Simulation summary

## Ga3Al5Cd6Pt2Sr4 [Fmm2]
r2SCAN+SOC results
remark: doubtful: it includes the strain energy of another functional's geometry
enthalpy of mixing ΔH_mix from the P-4m2 end members Sr2PtCd3Ga4 and Sr2PtCd3Al4: -4.299 meV atom⁻¹